Computed values

Crystal & Symmetry & Functional & Calculated energy gap [eV] \\
\hline
KPdCrF₆ & F4̄3m & r2SCAN+U+rVV10 & 1.82 \\